Compound	System	Functional	Q$_{Bader}$ of Cu (ground state) [e]	Final-state Bader charge of Cu, including the core-hole charge [e]
bare Cu(111) slab	surface Cu atom (bonded to 9 Cu, and to I of the adsorbate; level with the adsorbate-free surface's top heavy atom; one of 2 alike) beside intact adsorbed CH3I, adsorbate coverage of 1.14 per nm²	r2SCAN on r2SCAN+rVV10 geometries	0.03	0.53